Computed values

At the the study of adsorption in HSE06+D4 (starting from r2SCAN+rVV10's structures) level, the (0001) surface of Pd(SeO3)2 in P-3 (slab: large) shows an energy change on hydrogen adsorption using the HSE06 hybrid functional with Grimme's D4 dispersion of -1.05 eV.
At the HSE06+D3 level, GeO2 in P63/mmc shows a theoretical band gap of 2.72 eV. When GeO2 (amorphous) is measured, the optical gap is 5.6 eV (absorption edge, fused glass).
According to r2SCAN+rVV10, CdIn2GeP4 in Pmn21 has an incompressibility of 73 GPa.
According to r2SCAN+rVV10, the (100) surface of SiBrCl in Cmcm has a specific surface energy of 0.04 J m-2.
At the r2SCAN+rVV10 level, trigonal TeS in P3₁21 shows an incompressibility of 20 GPa.
At the r2SCAN+rVV10 level, hexagonal barium gallium carbide Ba₃Ga₂C₁₂ in P-6m2 shows an incompressibility of 120 GPa.
According to DFT (r2SCAN), perovskite strontium hafnium sulfide(100) has an ionisation energy of 6.31 eV.
At the hybrid DFT (HSE06) level, SrSnN2 in I-42d shows a Nv*K* for holes (HSE06) of 1.7, a hole mass mh along the lowest-mass direction with the HSE06 hybrid functional of 0.44 m0, a largest eigenvalue of the HSE06 hole effective mass tensor of 2.30 m0, a smallest HSE06 direct gap between the top two valence bands near the band edge of 0.58 eV, an assured hole Fermi surface complexity factor (HSE06) of 1.7 and an assured DOS mass md* for holes from HSE06 of 1.33 m0.
According to DFT (r2SCAN), tetragonal tungsten indium arsenide W₁₇InAs₂ in P4/mmm has a formation energy per atom of 0.02 eV atom⁻¹.
According to DFT (r2SCAN), rhombohedral lithium gallium nitride Li₃Ga₃N₄ in R3m has a formation energy per atom of -0.60 eV atom⁻¹.
At the DFT (r2SCAN) level, rhombohedral cobalt zinc gallium nitride Co₁₂Zn₃GaN₃ in R-3m shows a max. atomic moment of 1.52 μ_B, a magnetisation μ0M of 0.84 T, a modulus of the electron spin polarization P(EF) of 54 % and a ferromagnetic stabilization energy relative to the lowest competing magnetic order of 21 meV per magnetic atom.
According to r2SCAN+rVV10, monoclinic Rb₆PtAu₅SnSb₃ in Pm has a magnetization M of 0.00 μB/atom.
According to DFT (r2SCAN), ThCN in C2/m has a crystallographic density Dx of 8.42 g/cm3 and a ΔE vs. competing phases of 30 meV/atom.
According to r2SCAN+U, Ti11IrO24 in C2 (remark: the magnetic order is undecided) has a ferromagnetic stabilization energy relative to the lowest competing magnetic order of 0.0 meV per magnetic atom.
According to r2SCAN+rVV10, orthorhombic ordered CdSe₀.₂₅S₀.₇₅ in Pmn2₁ has an incompressibility of 61 GPa.
At the DFT (r2SCAN) level, MgSiO3 in Pbcn shows a crystallographic density Dx of 3.10 g/cm3, a ΔE vs. competing phases of 6 meV/atom and an E_coh of 6.04 eV atom⁻¹. In the lab, it shows a density of 3.1 g/cm³ (protoenstatite, theoretical (X-ray) density).
According to DFT (r2SCAN), rhombohedral scandium tantalum nitride ScTa₂N₂ in R-3m has a formation energy per atom of -1.50 eV atom⁻¹.
At the LAK level, monoclinic Ba₂₄Ca₂₄Mg₂₃Si₃P₄₆ in Cm shows a formation energy per atom of -1.16 eV atom⁻¹.
At the DFT (r2SCAN) level, tetragonal TlY(C₂O₄)₂·4H₂O in I4₁/a shows a volume of 11.5 Å³ per atom.
At the DFT (r2SCAN) level, hexagonal Zr₅Mo₂Si₂C₆ in P6₃/mmc shows a theoretical band gap of 0.00 eV.
At the hybrid DFT (HSE06) level, tetragonal barium fluoride in P4/nmm shows a theoretical band gap of 8.42 eV. When BaF2 (cubic fluorite, Fm-3m) is measured, the band gap is 11.0 eV.
According to r2SCAN+U+rVV10, the (110) surface of CaCuGe2O6 in C2/c has a specific surface energy of 1.07 J m-2.
At the r2SCANh level, cubic barium bismuth indium oxide Ba₂BiInO₆ in Fm-3m shows a formation energy per atom of -2.13 eV atom⁻¹.
At the HSE06+D3 level, Cd(OH)F in Pnma shows a volume of 11.9 Å³ per atom.